According to r2SCAN+rVV10, orthorhombic Ba2ZnSb2 [Ibam] has a largest phonon frequency in the Brillouin zone of 177 cm^-1, a mean phonon frequency of 96 cm^-1, a first-moment Debye temperature of 184 K, a widest phononic band gap of 0 cm^-1, a zero-point energy correction of 17.8 meV atom⁻¹ and a mass-specific isochoric heat capacity at 298 K of 0.209 J/g·K.
According to r²SCAN, hexagonal ScAlCO [P6_3mc] has a largest phonon frequency in the Brillouin zone of 829 cm^-1, a mean phonon frequency of 424 cm^-1, a first-moment Debye temperature of 814 K, a widest phononic band gap of 24 cm^-1, a zero-point energy correction of 78.9 meV atom⁻¹ and a mass-specific isochoric heat capacity at 298 K of 0.704 J/g·K.
At the r²SCAN level, hexagonal EuCuSb [P6_3/mmc] shows a largest phonon frequency in the Brillouin zone of 201 cm^-1, a mean phonon frequency of 109 cm^-1, a first-moment Debye temperature of 210 K, a widest phononic band gap of 9 cm^-1, a zero-point energy correction of 20.3 meV atom⁻¹ and a mass-specific isochoric heat capacity at 298 K of 0.216 J/g·K.
At the r²SCAN level, Y2AuO4 [I4/mmm] (remark: has imaginary modes; may be too low, without LO-TO splitting) shows a largest phonon frequency in the Brillouin zone of 711 cm^-1.
According to r2SCAN+rVV10, trigonal Mg2Al2Te2S3 [P-3m1] has a largest phonon frequency in the Brillouin zone of 570 cm^-1, a mean phonon frequency of 211 cm^-1, a first-moment Debye temperature of 406 K, a widest phononic band gap of 156 cm^-1, a zero-point energy correction of 39.3 meV atom⁻¹ and a mass-specific isochoric heat capacity at 298 K of 0.445 J/g·K.
According to r²SCAN, Tl2CrO4 [C2/m] has a largest phonon frequency in the Brillouin zone of 942 cm^-1, a highest Γ-point LO phonon wavenumber of 942 cm^-1, a mean phonon frequency of 299 cm^-1, a first-moment Debye temperature of 573 K, a widest phononic band gap of 456 cm^-1 and a zero-point energy correction of 55.5 meV atom⁻¹.
According to r2SCAN+rVV10, rhombohedral CuScTe2 [R3m] (remark: may be too low, without LO-TO splitting) has a largest phonon frequency in the Brillouin zone of 279 cm^-1.
According to r2SCAN+U, monoclinic CaLaFeTaO6 [Pc] has a largest phonon frequency in the Brillouin zone of 765 cm^-1, a mean phonon frequency of 313 cm^-1, a first-moment Debye temperature of 600 K, a widest phononic band gap of 62 cm^-1, a zero-point energy correction of 58.1 meV atom⁻¹ and a mass-specific isochoric heat capacity at 298 K of 0.394 J/g·K.
At the r²SCAN level, LaP5O14 [P21/c] shows a largest phonon frequency in the Brillouin zone of 1390 cm^-1, a highest Γ-point LO phonon wavenumber of 1390 cm^-1, a mean phonon frequency of 534 cm^-1, a first-moment Debye temperature of 1025 K, a widest phononic band gap of 144 cm^-1 and a zero-point energy correction of 99.4 meV atom⁻¹.
According to r²SCAN, monoclinic barium magnesium pyrophosphate [P2_1/c] has a largest phonon frequency in the Brillouin zone of 1226 cm^-1, a highest Γ-point LO phonon wavenumber of 1226 cm^-1, a mean phonon frequency of 481 cm^-1, a first-moment Debye temperature of 922 K, a widest phononic band gap of 168 cm^-1 and a zero-point energy correction of 89.4 meV atom⁻¹.
According to r²SCAN, TmH2 [Fm-3m] has a largest phonon frequency in the Brillouin zone of 1228 cm^-1, a mean phonon frequency of 756 cm^-1, a first-moment Debye temperature of 1450 K, a widest phononic band gap of 805 cm^-1, a zero-point energy correction of 140.6 meV atom⁻¹ and a mass-specific isochoric heat capacity at 298 K of 0.187 J/g·K.
According to r²SCAN, Lu3Ni6Si2 [Im-3m] has a largest phonon frequency in the Brillouin zone of 375 cm^-1, a mean phonon frequency of 186 cm^-1, a first-moment Debye temperature of 357 K, a widest phononic band gap of 98 cm^-1, a zero-point energy correction of 34.6 meV atom⁻¹ and a mass-specific isochoric heat capacity at 298 K of 0.272 J/g·K.
At the r²SCAN level, tetragonal MgZrPt2Bi2 [I-42d] (remark: may be too low, without LO-TO splitting) shows a largest phonon frequency in the Brillouin zone of 226 cm^-1.
According to r2SCAN+U, monoclinic iron(II) titanate [Cc] has a largest phonon frequency in the Brillouin zone of 759 cm^-1, a highest Γ-point LO phonon wavenumber of 759 cm^-1, a mean phonon frequency of 356 cm^-1, a first-moment Debye temperature of 683 K, a widest phononic band gap of 60 cm^-1 and a zero-point energy correction of 66.3 meV atom⁻¹.
At the r2SCAN+U+rVV10 level, tetragonal manganese molybdate [I-4] shows a largest phonon frequency in the Brillouin zone of 973 cm^-1.
At the r2SCAN+rVV10 level, C6H4Cl2N2NiO [P2/c] shows a largest phonon frequency in the Brillouin zone of 3227 cm^-1, a mean phonon frequency of 901 cm^-1, a first-moment Debye temperature of 1729 K, a widest phononic band gap of 1535 cm^-1, a zero-point energy correction of 167.6 meV atom⁻¹ and a mass-specific isochoric heat capacity at 298 K of 0.755 J/g·K.